Computed values

Formula & Space group & Case & Functional & Remark & Result \\
\hline
In2GaAlAs4 & R3m & neutral Al-on-As antisite (next to 1 Ga and 3 In), 32-atom cell & optB88-vdW & - & calculated ε(lowest unoccupied) − ε(highest occupied) 0.000 eV \\
Hg$_{2}$Mg$_{2}$TeSe$_{3}$ & R3m & - & LDA & - & calculated ε(lowest unoccupied) − ε(highest occupied) 0.066 eV \\
Ga$_{3}$InSe$_{2}$S$_{2}$ & P3m1 & Ge$_{Ga}$ center (next to 1 Ga and 3 S), x_Ge = 8.33% & PBE+D3(BJ) & doubtful: the moment doesn't fit the electron count, so bands are partly filled on this k-mesh & calculated ε(lowest unoccupied) − ε(highest occupied) 0.000 eV \\
tetragonal PdS & - & P$_{S}$ center, site fraction 1/16 & BLYP & - & calculated ε(lowest unoccupied) − ε(highest occupied) 0.000 eV \\
tungsten molybdenum oxide (WMoO$_{4}$) & P$\bar{6}$m2 & Nb$_{W}$ center, site fraction 1/4 & r2SCAN & - & calculated ε(lowest unoccupied) − ε(highest occupied) 0.000 eV \\
zirconium selenide (ZrSe$_{2}$) & P2$_{1}$/c & Ta$_{Zr}$ center, x_Ta = 12.5% & PBEsol & doubtful: the moment doesn't fit the electron count, so bands are partly filled on this k-mesh & calculated ε(lowest unoccupied) − ε(highest occupied) 0.000 eV \\
In2AlAs3 & P3m1 & neutral As-on-In antisite (site 2 of 2), 24-atom cell & r²SCAN+D4 & - & calculated ε(lowest unoccupied) − ε(highest occupied) 0.145 eV \\
MoWSe4 & P-6m2 & neutral W vacancy, 24-atom cell & HSEsol & doubtful: the moment doesn't fit the electron count, so bands are partly filled on this k-mesh & calculated ε(lowest unoccupied) − ε(highest occupied) 0.000 eV; M$_{tot}$ per cell 1.5 μ_B; largest atomic spin magnetic moment 0.153 μ_B \\
lead tin selenide (PbSnSe$_{2}$) & R$\bar{3}$m & - & r2SCAN & - & calculated ε(lowest unoccupied) − ε(highest occupied) 0.173 eV \\
yttrium gallium aluminum nitride (YGa$_{4}$AlN$_{6}$) & P3m1 & C$_{N}$ center (site 6 of 6), x_C = 16.7% & LDA & - & calculated ε(lowest unoccupied) − ε(highest occupied) 0.000 eV \\
InPS$_{4}$ & C2 & As$_{S}$ center (site 1 of 2), biaxial ε$_{∥}$ = +0.75% on (100), 12.5% As & HSE06@PBE & - & calculated ε(lowest unoccupied) − ε(highest occupied) 1.377 eV; M$_{tot}$ per cell 1 μ_B; largest atomic spin magnetic moment 0.286 μ_B \\
GaIn$_{2}$PAs$_{2}$ & P3m1 & As$_{P}^{0}$ center, periodic cell with 24 atoms & PBEsol & - & calculated ε(lowest unoccupied) − ε(highest occupied) 0.000 eV \\